Computed values

1. Ra3SrO4 in Cmmm: r2SCAN min. optical phonon freq. at Γ (imag. as negative) -60.23 cm^-1, ⟨ε_∞⟩ 3.885, direction-averaged n(0) 1.971
2. tetragonal CaPtZn2 in P4/mmm, No. 123: MACE-MPA-0 (machine-learned potential) min. optical phonon freq. at Γ (imag. as negative) -55.39 cm^-1
3. trigonal Pd3PtAg2S6 in P-3m1, No. 164, at a pressure of 16 GPa: WC min. optical phonon freq. at Γ (imag. as negative) 89.22 cm^-1
4. AgAuSn8 in C222, -2% biaxial strain in the (100) plane: r2SCAN min. optical phonon freq. at Γ (imag. as negative) 22.20 cm^-1
5. tetragonal PbGeO4 in I41md, No. 109: PET-OMat-S (machine-learned potential) min. optical phonon freq. at Γ (imag. as negative) -77.54 cm^-1
6. monoclinic NaS in C2/m, No. 12: PBEsol min. optical phonon freq. at Γ (imag. as negative) 49.75 cm^-1, orientation-averaged phonon thermal conductivity at 300 K 2.311 W/m·K, mean κ_lat of the monoisotopic crystal at T = 300 K 2.312 W/m·K
7. monoclinic Na2Li2TiO4 in C2/m, No. 12, cell parameters taken from Na2Li2HfO4: PBEsol min. optical phonon freq. at Γ (imag. as negative) -233.9 cm^-1, ⟨ε_∞⟩ 3.711, direction-averaged n(0) 1.927
8. monoclinic Sc2Te2Se in Cc, No. 9, under +1.5% shear between [010] and [001]: PET-OMat-S (machine-learned potential) min. optical phonon freq. at Γ (imag. as negative) 54.66 cm^-1
9. In2GaPAs2 in P3m1: r2SCAN min. optical phonon freq. at Γ (imag. as negative) 47.12 cm^-1, orientation-averaged phonon thermal conductivity at 300 K 21.53 W/m·K, κ_ph(300 K) perpendicular to the c axis 22.41 W/m·K, c-axis component of the lattice thermal conductivity tensor at 300 K 19.76 W/m·K, mean κ_lat of the monoisotopic crystal at T = 300 K 21.67 W/m·K
10. rhombohedral Mg3Cu3In in R-3m, No. 166: PBEsol min. optical phonon freq. at Γ (imag. as negative) 27.93 cm^-1, ab-plane electron-phonon resistivity at 300 K 7.004 μΩ cm, phonon-limited resistivity along the c axis at 300 K 10.87 μΩ cm, λ 0.375, mean free path of electrons at 300 K 12.57 nm
11. hexagonal Fe3Sn, under uniaxial strain of +1% in the [1-100] direction, other dimensions fixed: PET-OMat-S (machine-learned potential) min. optical phonon freq. at Γ (imag. as negative) 107.2 cm^-1
12. cubic Ti3Sn in Pm-3m, No. 221, under biaxial strain of +1.6% in the (001) plane: r2SCAN min. optical phonon freq. at Γ (imag. as negative) 151.6 cm^-1
13. Ta3InC in Cmcm: PET-OMAD-S (machine-learned potential) min. optical phonon freq. at Γ (imag. as negative) 72.85 cm^-1
14. tetragonal AgSbAs2 in I-42d, No. 122: PBEsol min. optical phonon freq. at Γ (imag. as negative) 26.72 cm^-1
15. TiRh4 in I4/m: PET-MAD-S 1.6 (machine-learned potential) min. optical phonon freq. at Γ (imag. as negative) 154.3 cm^-1
16. InAl4Sb5 in I-4: PBEsol min. optical phonon freq. at Γ (imag. as negative) 62.86 cm^-1
17. Nb2Pd in I4/mcm, on the lattice of Nb2Ni: r2SCAN min. optical phonon freq. at Γ (imag. as negative) 77.48 cm^-1
18. cubic Na3TeF in Pm-3m, No. 221: PBEsol min. optical phonon freq. at Γ (imag. as negative) 107.8 cm^-1, ⟨ε_∞⟩ 4.155, direction-averaged n(0) 2.038, linear birefringence (e-ray index minus o-ray index) 0.000
19. monoclinic SrTiF5 in C2/c, No. 15, at a pressure of 6 GPa: PET-OMat-S (machine-learned potential) min. optical phonon freq. at Γ (imag. as negative) 57.87 cm^-1
20. cubic Ba2CrSbO6 in Fm-3m, No. 225: PBEsol min. optical phonon freq. at Γ (imag. as negative) 42.62 cm^-1
21. tetragonal Cs2BaCl2Br2 in I4/mmm, No. 139, cell parameters taken from Cs2PbCl2Br2: PBEsol min. optical phonon freq. at Γ (imag. as negative) -52.31 cm^-1, ⟨ε_∞⟩ 2.799, direction-averaged n(0) 1.673, linear birefringence (e-ray index minus o-ray index) 0.041
22. monoclinic Zn2HgSeTe2 in Cm, No. 8: HSE06 min. optical phonon freq. at Γ (imag. as negative) 35.32 cm^-1
23. tetragonal Hf4RhZn in P4/mmm, No. 123, under biaxial strain of +2% in the (001) plane: MACE-MPA-0 (machine-learned potential) min. optical phonon freq. at Γ (imag. as negative) 58.42 cm^-1
24. tetragonal Sr2PtSe in P4/mmm, No. 123: r2SCAN min. optical phonon freq. at Γ (imag. as negative) 46.06 cm^-1, orientation-averaged phonon thermal conductivity at 300 K 5.519 W/m·K, κ_ph(300 K) perpendicular to the c axis 5.655 W/m·K, c-axis component of the lattice thermal conductivity tensor at 300 K 5.249 W/m·K, mean κ_lat of the monoisotopic crystal at T = 300 K 5.634 W/m·K
25. L12 Fe3Pt in Pm-3m, -1.5% biaxial strain in the (111) plane: HSE06 (remark: doubtful: the cells may be in different spin or electronic states, so their differences needn't come from the stated change) min. optical phonon freq. at Γ (imag. as negative) 112.2 cm^-1
26. rhombohedral In4AlPAs4 in R3m, No. 160, uniaxial strain ε = -3% along [11-20]: PET-OMat-S (machine-learned potential) min. optical phonon freq. at Γ (imag. as negative) 32.61 cm^-1
27. tetragonal BaCu2SiS4 in I-42m, No. 121: PBEsol min. optical phonon freq. at Γ (imag. as negative) 57.37 cm^-1
28. chalcopyrite CuGaSe2 in I-42d, No. 122, (100) in-plane biaxial strain of +1%, no out-of-plane cell relaxation: r2SCAN min. optical phonon freq. at Γ (imag. as negative) 66.64 cm^-1
29. A15 V3Si in Pm-3n, -2% uniaxial strain along [110]: PET-MAD-S 1.6 (machine-learned potential) min. optical phonon freq. at Γ (imag. as negative) 172.5 cm^-1
30. trigonal Sr3Ag2Mg2P4 in P-3m1, No. 164, under biaxial strain of +2% in the (10-10) plane: PBEsol min. optical phonon freq. at Γ (imag. as negative) 52.20 cm^-1
31. tetragonal MgPt4AgSb in P4/mmm, No. 123: HSE06 min. optical phonon freq. at Γ (imag. as negative) 69.36 cm^-1
32. cubic CaIn2O4 in Fd-3m, No. 227: PET-MAD-S 1.6 (machine-learned potential) min. optical phonon freq. at Γ (imag. as negative) 95.51 cm^-1, orientation-averaged phonon thermal conductivity at 300 K 14.12 W/m·K, mean κ_lat of the monoisotopic crystal at T = 300 K 14.16 W/m·K